## bare a-InGaZnO$_{4}$, surface In atom (bonded to 5 O; 3.6 Å below the adsorbate-free surface's top heavy atom) beside reacted (3-dimethylaminopropyl)dimethylindium (split into C6H15InN (on O) and CH3 (on In)), coverage 0.86 per nm²
PBEsol ΔSCF on r2SCAN+rVV10 geometries results
remark: its lab check passed, but had no case like this; one small patch, and a learned potential made the glass; other products may be lower
XPS chemical shift of In 3d5/2 from the substrate component: -0.02 eV

## gas-phase reaction MoOBr → MoBr + O
a collision-limit estimate on CCSD(T)//PBE0-D3(BJ) with Lindemann falloff results
remark: not checked against measurements
lg(k$_{upper}$ / s⁻¹) at 300 °C, 100 Pa of N$_{2}$: -44.9

## Mo (110), bare, MoO2Cl2 adsorbed on a full inhibitor layer of isopropanol (bound by iPrOH → C3H7O* + ½ H2; 3.9 per nm²), less one molecule per cell,, 1.54 nm² cell, gas at 10 Pa
transition-state theory on optB88-vdW//r2SCAN+rVV10 results
remark: not checked against measurements; the inhibitors move aside, over an unknown barrier; with estimated vibrations
log10 of the equilibrium fractional coverage of the molecular (non-dissociated) precursor state at 400 °C, ignoring its reactions: 0.0

## aqueous-phase Si–N bond breaking by HF in silicon nitride modeled by the SiF$_{3}$-NHSiH$_{3}$ cluster, 3 further explicit waters, etchant at 1 mol/L, associative path
PBE0-D3(BJ)/SMD//B3LYP-D4 results
remark: this method missed its lab check; ωB97M-V's Si-N barriers are far below those from measured etch rates
free energy of activation ΔG$_{act}$ (25 °C, max. rise from reactants or any prior minimum): 41.4 kJ/mol
log10 k (Eyring, per bond, k in s⁻¹, 25 °C, 1 M etchant): 5.5